Calculated properties

[CCSD(T)//ωB97X-D3(BJ)] gas-phase dissociative ionization e⁻ + GaCl(NEt2) → Ga(NEt2)⁺ + Cl + 2 e⁻ (remark: not checked against measurements): thermochemical onset at 0 K = 9.81 eV
[CCSD(T)//ωB97X-D3(BJ)] gas-phase dissociative electron attachment e⁻ + SiF3(StBu) → SiF2(StBu)⁻ + F (remark: not checked against measurements): thermochemical onset at 0 K = 4.68 eV
[r²SCAN-D4//ωB97X-D3(BJ)] gas-phase dissociative ionization e⁻ + InCp3 → InCp2 + Cp⁺ + 2 e⁻ (remark: not checked against measurements): thermochemical onset at 0 K = 10.10 eV
[CCSD(T)//ωB97X-D3(BJ)] reaction TaCl₃(OH)(g) + e⁻ → TaCl₂(OH)⁻(g, rearranged) + Cl(g) (remark: not checked against measurements): thermochemical onset at 0 K = 3.16 eV